Formula & Symmetry & Case & Theory & Remark & Result \\
\hline
rock-salt ZrN & Fm-3m & - & RPBE//rev-vdW-DF2 & not checked against measurements & ΔHf(298 K) from Zr(s) and N2(g, 1 bar), harmonic approximation -1.545 eV/atom \\
β-Si3N4(0001) with 6.0 NH2 and 6.0 NH per nm² & - & etch step (*N)2(*NH)Si(NH2) + HI(g) → (*N)2(*NH)SiI + NH3(g) (HI replacing NH2), 1.50 nm² cell & rev-vdW-DF2//r2SCAN+rVV10 & r2SCAN+rVV10 missed its lab check on barriers; a higher saddle may lie on the way; the saddle covers only a later part of the step; the saddle may be that of another motion & transition-state energy relative to the initial state of the path 1.79 eV; ETS relative to the separated reactants 0.67 eV \\
amorphous Al2O3 bearing 7.2 OH per nm², with adsorbed TiI4 & - & molecular adsorption, coverage 0.90 nm⁻² & RPBE-D3//r2SCAN+rVV10 & not checked against measurements; partly dissociated, with a bond stretched by over 18%; one small patch, and a learned potential made the glass; the surface is metastable, as it has a lower form; a bond of the surface opens & energy of adsorption, negative when adsorption is favorable -1.33 eV \\
thermal ALD of CoSi2 on Si-terminated CoSi2(111) from Co(iPr-dad)2, then SiH4 & - & doses: 10 Pa for 2 s then 100 Pa for 10 s, with 5 s purges, iPr-dad: 1,4-diisopropyl-1,4-diazabutadiene & a mean-field microkinetic model on RPBE//rev-vdW-DF2 (worse than guessing on published processes) & this model missed its lab check; growth from the precursor alone may be false; the model has no sink for the precursor's carbon, so any that stays limits growth; no growth of CoSi2; that may be false, as this functional puts deposition too far uphill; not yet steady & net Co deposition per ALD cycle at 100 °C 0.00 atoms/nm²; net Si deposition per ALD cycle at 100 °C 0.00 atoms/nm² \\
GaP (gallium phosphide) & F-43m & under [110] uniaxial tensile stress & r2SCAN & - & true stress at 15% tensile strain 14.7 GPa; true stress at 17.5% tensile strain 15.8 GPa; true stress at 20% tensile strain 16.7 GPa; true stress at 22.5% tensile strain 17.3 GPa; true stress at 25% tensile strain 17.5 GPa; true stress at 27.5% tensile strain 17.4 GPa \\
conversion of adsorbed CH3C(O)O and adsorbed oxygen into adsorbed CH2C(O)O and adsorbed OH on Mo(111) & - & - & optB88-vdW//rev-vdW-DF2 & the same calculation in rev-vdW-DF2 missed its lab check & ΔE‡ from the separately adsorbed reactants 0.66 eV \\
GaMe3 adsorbed on diamond(100)-(2×1), with one H on each dimer atom & - & molecular adsorption, coverage 0.99 nm⁻² & RPBE-D3//r2SCAN+rVV10 & not checked against measurements & energy of adsorption, negative when adsorption is favorable -0.42 eV \\
Ru(0001) (clean surface) & - & reaction HfCl4 → HfCl3* + Cl* at a full inhibitor layer of butylphosphonic acid (bound by BuPO3H2 → PC4H10O3* + ½ H2; 5.7 per nm²), less one molecule per cell,, 1.57 nm² surface unit cell & rev-vdW-DF2//r2SCAN+rVV10 & not checked against measurements; the inhibitors move aside, over an unknown barrier; the reference layer relaxed to a lower form & reaction energy from the separated reactants to the adsorbed products -1.15 eV \\